Computed values

According to r2SCAN with semicore states, an O atom (bonded to 3 Ga at 1.87 to 1.89 Å) in amorphous InGaZnO4 (cooled at 270 K/ps) (defect-free, quenched sample 5) (remark: such values missed their lab check; a learned potential made the glass) has a ¹⁷O quadrupolar coupling constant C_Q of 5.05 MHz.